Computed values

GeBi2Sb2Te7 (P3m1), Sn on the Sb site (site 1 of 2), sublattice concentration 1/6 | SevenNet-l3i5 (machine-learned potential) (remark: doubtful: it includes the strain energy of another functional's geometry) | ΔE_sub -0.30 eV